DFT results

LAK on r²SCAN geometries predicts that an O atom (bonded to 3 In and 1 Zn; 2.53 Å from the defect) at an O vacancy with one H 3.4 Å away (charge -1; as H on metal; the missing O was bonded to 3 In and 1 Ga; the metals nearest to the vacant site are Ga at 1.5 Å, Zn at 1.9 Å, Ga at 2.2 Å, Zn at 3.2 Å and Ga at 3.3 Å) in amorphous InGaZnO4 (remark: such values missed their lab check; a learned potential made the glass; metals trap two of the electrons, and in HSE06 such forms are almost never as stable as charge +1) has an electric quadrupole coupling constant C_Q of the O-17 nucleus of 2.92 MHz.
HSE06 on r²SCAN geometries gives an O atom (bonded to 1 In and 3 Zn; 3.37 Å from the defect) at interstitial H (charge -1; as a hydroxyl; nearest metals Zn at 2.5 Å, Zn at 2.5 Å, Zn at 2.5 Å, Zn at 2.6 Å and Zn at 3.1 Å) in a-InZnO (In:Zn = 1:5) (remark: such values missed their lab check; a learned potential made the glass; it may ionize in a larger cell; metals trap two of the electrons, and in HSE06 such forms are almost never as stable as charge +1) an electric quadrupole coupling constant C_Q of the O-17 nucleus of -2.70 MHz.